DFT results

| Formula | Space group | Case | Method | Remark | Result | experimental value |
|---|---|---|---|---|---|---|
| trigonal ordered In<sub>0.75</sub>Ga<sub>0.25</sub>Se | P3m1 | uniaxially strained by +1% along [1-100] | MACE-MPA-0+D3(BJ) (machine-learned potential) | - | energy difference ΔE with respect to the unstrained lattice 0.539 meV per atom; stress along the uniaxial loading direction (positive for tension) 0.595 GPa | - |
| ST12 germanium | - | uniaxially strained by +2.4% along [110] | DFT-PBE | - | lowest zone-centre optic mode frequency (negative when imaginary) 49.97 cm^-1 | - |
| monoclinic Ga<sub>3</sub>B<sub>3</sub>N<sub>5</sub>As | Cm | - | SevenNet-l3i5+D3(BJ) (machine-learned potential) | - | atomic volume 11.1 Å^3/atom | - |
| monoclinic ordered Ge<sub>0.75</sub>Si<sub>0.25</sub>O<sub>2</sub> | P2/m | +2% (100) biaxial strain, out-of-plane dimension fixed | DFT (r2SCAN) | - | avg. NN distance r<sub>NN</sub> 1.858 Å; shortest bond length from Si to its first coordination sphere 1.809 Å; first-shell Si bond distance (max.) 1.841 Å | - |
| 6H-zinc sulfide | - | -1.5% isotropic strain within the (0001) plane | DFT-PBE | - | a 3.788 Å; unit cell dimension c 19.04 Å; mass per unit volume 4.104 g cm⁻³; avg. NN distance r<sub>NN</sub> 2.336 Å; shortest bond length from Zn to its first coordination sphere 2.336 Å; first-shell Zn bond distance (max.) 2.354 Å | unstrained ZnS (6H, P63mc): a = 3.82, c = 18.71 Å, density 4.099 g/cm³ |
| zinc-blende cadmium telluride | F-43m | - | PBE+D3(BJ) | doubtful: it includes the strain energy of another functional's geometry | energy relative to wurtzite -4.34 meV per atom | - |
| WSnS4 | Cmmm | - | DFT-PBEsol | - | ΔE<sub>f</sub> -0.28 eV per atom | - |
| InLiZnS2 | I-4m2 | - | DFT-PBEsol | - | calculated band gap 1.38 eV | - |
| B1 lithium chloride | - | +1.5% isotropic strain within the (110) plane | DFT-PBE | doubtful | harmonic average of the effective mass of holes over crystal directions 1.163 m_0 | - |
| trigonal Mg<sub>6</sub>SeTe<sub>5</sub> | P3m1 | under +1.8% shear between [1-100] and [0001] | MACE-MPA-0 (machine-learned potential) | - | energy difference ΔE with respect to the unstrained lattice 0.355 meV per atom; shearing stress (τ) 0.191 GPa | - |
| rock-salt CaO | Fm-3m | - | DFT-PBE | - | Poisson's ratio ν<sub>H</sub> in the Hill approximation 0.215; longitudinal wave speed c<sub>L</sub> in a polycrystal 7.889 km/s; v<sub>t</sub> (polycrystal) 4.750 km/s; θ<sub>D</sub> from the mean sound velocity 646.4 K | Poisson's ratio 0.223 (rock salt, 273 K, Hill average of single-crystal constants, ultrasonic pulse), longitudinal speed of sound 8.15 km/s (rock salt, polycrystal), transverse speed of sound 4.928 km/s (rock salt, 298 K, Hill average of single-crystal constants, pulse ultrasonics), Debye temperature 671 K (300 K, from elastic constants) |
| orthorhombic Hf<sub>3</sub>Zr<sub>2</sub>CN<sub>4</sub> | Immm | +1.2% isotropic strain within the (001) plane | DFT-PBEsol | - | a 3.247 Å; lattice constant b 4.591 Å; unit cell dimension c 15.95 Å; mass per unit volume 10.98 g cm⁻³; avg. NN distance r<sub>NN</sub> 2.269 Å; shortest bond length from Zr to its first coordination sphere 2.290 Å | - |